DFT results

Calculations on a neutral N vacancy (site 5 of 6) in GaIn5N6 in P3m1 (36-atom cell) with GGA-PBE yield a theoretical widest gap near the Fermi level of 0.228 eV and a theoretical gap between filled and empty levels of 0.000 eV. With HSE06@PBE, we obtain for Mg4ZnO5 in C2/m a theoretical widest gap near the Fermi level of 5.479 eV and a theoretical gap between filled and empty levels of 5.479 eV. Calculations on a Zn_Cd⁰ center in Sn2ZnCdO6 in R3 (supercell of 40 atoms) with GGA-PBEsol yield a theoretical widest gap near the Fermi level of 1.181 eV and a theoretical gap between filled and empty levels of 1.181 eV. With r²SCAN, we obtain for an I_S center (site 2 of 3) in Sn2Pb3S5 in C2/m (1-in-15 replacement) a theoretical widest gap near the Fermi level of 0.346 eV and a theoretical gap between filled and empty levels of 0.000 eV.